Computed values

formula & system & functional & remark & quadrupole coupling C_Q of ¹⁷O [MHz] \\
\hline
low-density amorphous structure of InGaZnO$_{4}$ at 5.24 grams per cubic centimetre & O atom (bonded to 3 In and 1 Zn at 2.04 to 2.30 Å), defect-free, quenched sample 2 & HSE06 on r2SCAN geometries & such values missed their lab check; a learned potential made the glass & 4.02 \\